Simulation summary

* gaseous NbF5(NCMe), name: (acetonitrile)pentafluoroniobium: binary-encounter-Bethe (BEB) theory on G0W0 levels//ωB97X-D3(BJ) (remark: not checked against measurements) electron collisional ionisation rate coefficient in a Maxwellian plasma with kT_e = 2 eV 5.9e-17 m³/s, electron collisional ionisation rate coefficient in a Maxwellian plasma with kT_e = 3 eV 9.3e-16 m³/s, electron collisional ionisation rate coefficient in a Maxwellian plasma with kT_e = 5 eV 9.9e-15 m³/s, electron collisional ionisation rate coefficient in a Maxwellian plasma with kT_e = 10 eV 7.4e-14 m³/s
* gaseous CoCl2(OMe2), name: dichloro(dimethyl ether)cobalt: binary-encounter-Bethe (BEB) theory on G0W0 levels//ωB97X-D3(BJ) (remark: not checked against measurements) electron collisional ionisation rate coefficient in a Maxwellian plasma with kT_e = 2 eV 3.3e-16 m³/s, electron collisional ionisation rate coefficient in a Maxwellian plasma with kT_e = 3 eV 3e-15 m³/s, electron collisional ionisation rate coefficient in a Maxwellian plasma with kT_e = 5 eV 2e-14 m³/s, electron collisional ionisation rate coefficient in a Maxwellian plasma with kT_e = 10 eV 1.1e-13 m³/s
* gaseous RhClBr, name: bromochlororhodium: binary-encounter-Bethe (BEB) theory on G0W0 levels//ωB97X-D3(BJ) (remark: not checked against measurements) electron collisional ionisation rate coefficient in a Maxwellian plasma with kT_e = 2 eV 3.7e-16 m³/s, electron collisional ionisation rate coefficient in a Maxwellian plasma with kT_e = 3 eV 3.2e-15 m³/s, electron collisional ionisation rate coefficient in a Maxwellian plasma with kT_e = 5 eV 2e-14 m³/s, electron collisional ionisation rate coefficient in a Maxwellian plasma with kT_e = 10 eV 1e-13 m³/s
* gaseous SiH3(hfac), name: (hexafluoroacetylacetonato)silane: binary-encounter-Bethe (BEB) theory on G0W0 levels//ωB97X-D3(BJ) (remark: not checked against measurements) electron collisional ionisation rate coefficient in a Maxwellian plasma with kT_e = 2 eV 1.7e-16 m³/s, electron collisional ionisation rate coefficient in a Maxwellian plasma with kT_e = 3 eV 1.8e-15 m³/s, electron collisional ionisation rate coefficient in a Maxwellian plasma with kT_e = 5 eV 1.6e-14 m³/s, electron collisional ionisation rate coefficient in a Maxwellian plasma with kT_e = 10 eV 1.1e-13 m³/s
* gaseous GeOBr, name: bromooxogermanium: binary-encounter-Bethe (BEB) theory on G0W0 levels//ωB97X-D3(BJ) (remark: not checked against measurements) electron collisional ionisation rate coefficient in a Maxwellian plasma with kT_e = 2 eV 2.2e-16 m³/s, electron collisional ionisation rate coefficient in a Maxwellian plasma with kT_e = 3 eV 2e-15 m³/s, electron collisional ionisation rate coefficient in a Maxwellian plasma with kT_e = 5 eV 1.3e-14 m³/s, electron collisional ionisation rate coefficient in a Maxwellian plasma with kT_e = 10 eV 6.6e-14 m³/s
* gaseous SnMe3(acac), name: (acetylacetonato)trimethyltin: binary-encounter-Bethe (BEB) theory on G0W0 levels//ωB97X-D3(BJ) (remark: not checked against measurements) electron collisional ionisation rate coefficient in a Maxwellian plasma with kT_e = 2 eV 8.2e-16 m³/s, electron collisional ionisation rate coefficient in a Maxwellian plasma with kT_e = 3 eV 6.3e-15 m³/s, electron collisional ionisation rate coefficient in a Maxwellian plasma with kT_e = 5 eV 4e-14 m³/s, electron collisional ionisation rate coefficient in a Maxwellian plasma with kT_e = 10 eV 2.1e-13 m³/s
* gaseous TaH2F2, name: difluorodihydridotantalum: binary-encounter-Bethe (BEB) theory on G0W0 levels//ωB97X-D3(BJ) (remark: not checked against measurements) electron collisional ionisation rate coefficient in a Maxwellian plasma with kT_e = 2 eV 2.7e-16 m³/s, electron collisional ionisation rate coefficient in a Maxwellian plasma with kT_e = 3 eV 1.8e-15 m³/s, electron collisional ionisation rate coefficient in a Maxwellian plasma with kT_e = 5 eV 1.1e-14 m³/s, electron collisional ionisation rate coefficient in a Maxwellian plasma with kT_e = 10 eV 5.4e-14 m³/s
* gaseous BH3(NMe3), name: trihydrido(trimethylamine)boron: binary-encounter-Bethe (BEB) theory on G0W0 levels//ωB97X-D3(BJ) (remark: not checked against measurements) electron collisional ionisation rate coefficient in a Maxwellian plasma with kT_e = 2 eV 2.8e-16 m³/s, electron collisional ionisation rate coefficient in a Maxwellian plasma with kT_e = 3 eV 2.5e-15 m³/s, electron collisional ionisation rate coefficient in a Maxwellian plasma with kT_e = 5 eV 1.8e-14 m³/s, electron collisional ionisation rate coefficient in a Maxwellian plasma with kT_e = 10 eV 9.8e-14 m³/s